formula & space group & system & functional & remark & result & observed \\
\hline
cubic RuPbO₃ & Pm3̄m & at 5 GPa & DFT (r2SCAN) & - & total magnetic moment per atom 0.42 μB/atom & - \\
monoclinic Bi₃Tl₂LiSe₆ & C2/m & -0.75% biaxial strain in the (010) plane & PET-OMat-S (machine-learned potential) & - & V/N 28.6 Å^3/atom & - \\
GeBiInS₄ & - & freestanding sheet & DFT-PBEsol & doubtful: the gap is so narrow that the bands may be inverted & conduction-band effective mass 0.18 mₑ & - \\
GeSi3 & P3m1 & +1.5% biaxial strain in the (0001) plane & DFT-PBE & - & out-of-plane strain ε⊥ for the (0001) orientation -0.428 % & - \\
tetragonal Hf₂ZrBa₃O₉ & P4/mmm & - & DFT (r2SCAN) & - & calculated Eg^dir 4.039 eV & - \\
BiSbTe2 & P3m1 & -2.4% biaxial strain in the (0001) plane & PBE+D3(BJ) & - & V/N 31.7 Å^3/atom & - \\
Co3Pd4Ni3 & Cm & - & PET-OMat-S (machine-learned potential) & without LO-TO splitting & highest phonon wavenumber at q = 0 (without LO–TO splitting) 268 cm-1 & - \\
zinc-blende SiGe & F-43m & at 6 GPa & DFT (LDA) & - & cell parameter a 5.385 Å; density 4.285 g/cm³; mean distance to the closest neighbouring atom 2.332 Å; distance from silicon to the closest atom in its first coordination shell 2.332 Å; distance from Si to its farthest first-shell neighbor 2.332 Å; volume change -5.955 % & - \\
monoclinic VMo₃Se₄Te₄ & Cm & - & vdW-DF-C09 & doubtful: it includes the strain energy of another functional's geometry & formation enthalpy -0.46 eV/atom & - \\
rhombohedral TiSiC₂ & R3m & +1% biaxial strain in the (0001) plane & optB88-vdW & - & hole effective mass (harmonic mean over directions) 1.395 mₑ; E_strained − E_unstrained 2.792 meV/atom; mean in-plane stress σ∥ (positive = tensile) 3.642 GPa & - \\
orthorhombic barium chloride (BaCl₂) & Pnma & - & DFT-PBEsol & - & lowest optical phonon frequency at Γ (imaginary shown as negative) 32.41 cm-1; average ε∞ 3.394; long-wavelength refractive index n∞ averaged over polarisation directions 1.842 & refractive index 1.736 (α) \\
ZnF2 & P6222 & - & GLLB-SC & - & calculated Eg^dir 8.289 eV & ZnF2 (P42/mnm): band gap 7.0 eV \\
NdS & Fm-3m & +2% biaxial strain in the (001) plane & DFT (r2SCAN) & doubtful: the cells may be in different spin or electronic states, so their differences needn't come from the stated change & DOS within ~0.2 eV of EF 1.225 states/eV per atom; average electron speed at the Fermi level 2.164 10⁵ m/s; spin polarisation near the Fermi level 77.42 %; largest atomic spin magnetic moment 3.102 μ_B; E_strained − E_unstrained -15.07 meV/atom; mean in-plane stress σ∥ (positive = tensile) 1.452 GPa & - \\
Gd2CrSbO7 & Imma & - & PBE+U & - & V/N 12.8 Å^3/atom & - \\
rock-salt chromium nitride & - & - & DFT-PBEsol & not the ground state & total magnetic moment per atom 0.94 μB/atom & - \\
cubic perovskite thallium manganese fluoride & - & - & TPSS & - & largest atomic spin magnetic moment 4.486 μ_B & ordered moment 4.9 μB (cubic perovskite, for Mn, 4.2 K, neutron diffraction) \\